Computed values

When C10H12Cl2CuN4O2 [P-1] is calculated with rVV10, the heat of formation is -0.2 eV atom⁻¹.
We ran r²SCAN on BiPbSbB2O7 [R3] and found that its heat of formation is -1.8 eV atom⁻¹.
We ran PET-OMat-S (machine-learned potential) on ZnHgBe2SeTe3 [Pmm2] and found that its heat of formation is -0.4 eV atom⁻¹.
When Au2Ca2AsSb [P3m1] is calculated with HSE (remark: doubtful: it includes the strain energy of another functional's geometry), the heat of formation is -0.9 eV atom⁻¹.
We ran MACE-MPA-0 (machine-learned potential) on PbZn2S3 [P-3m1] and found that its heat of formation is -0.5 eV atom⁻¹.
We ran GGA-PBEsol on IrKTe2 [R-3m] and found that its heat of formation is -0.5 eV atom⁻¹.
We ran MACE-MPA-0 (machine-learned potential) on Sn3Pb4S2Te5 [Cm] and found that its heat of formation is -0.4 eV atom⁻¹.
When Ta5Sb [Cmmm] is calculated with SCAN (remark: doubtful: it includes the strain energy of another functional's geometry), the heat of formation is -0.1 eV atom⁻¹.
When Zn2Cd2S3Se [R3m] is calculated with PET-MAD-S 1.6+D3(BJ) (machine-learned potential), the heat of formation is -0.9 eV atom⁻¹.
When SmS2 [P21/c] is calculated with GGA-PBEsol, the heat of formation is -1.7 eV atom⁻¹.
When Sn2AgPd3Sb6 [R-3] is calculated with MACE-MPA-0 (machine-learned potential), the heat of formation is -0.2 eV atom⁻¹.
When Co4AgNi [P-6m2] is calculated with HSE, the heat of formation is 0.0 eV atom⁻¹.
When TlCuTiSe3 [P21/m] is calculated with PET-OMAD-S (machine-learned potential), the heat of formation is -0.7 eV atom⁻¹.
We ran HSE on Cu2SrSnSe4 [I-42m] (remark: doubtful: it includes the strain energy of another functional's geometry) and found that its heat of formation is -0.8 eV atom⁻¹.
When CuCo4Ti [F-43m] is calculated with r²SCAN (remark: doubtful), the heat of formation is -0.1 eV atom⁻¹.
When ScY2LaP4 [Imma] (Imma ordering, 62% unlike pairs) is calculated with vdW-DF-cx (remark: doubtful: it includes the strain energy of another functional's geometry), the heat of formation is -1.6 eV atom⁻¹.